Compound & Symmetry & System & Method & Result \\
\hline
Hf2AlN MAX phase & P63/mmc & (20-21) surface & r2SCAN meta-GGA & surface formation energy 1.9 J/m^2 \\
Be$_3$ScN$_3$ & P6$_3$/mmc, no. 194 & compare: mixture & DFT-LDA & V$_{LDA}$ 7.82 Å³/atom; LDA formation energy -1.541 eV/atom \\
Cs$_3$AlO$_3$ & C2/m, no. 12 & - & G0W0@r²SCAN & smallest direct energy gap from single-shot GW with r²SCAN orbitals and eigenvalues 5.24 eV; ΔE$_g$ (direct minus fundamental, G0W0 from r²SCAN) 0.14 eV \\
Hf$_3$NbC$_4$ & P6$_3$/mmc, no. 194 & - & r2SCAN meta-GGA & net magnetization 0.0 μ_B/atom \\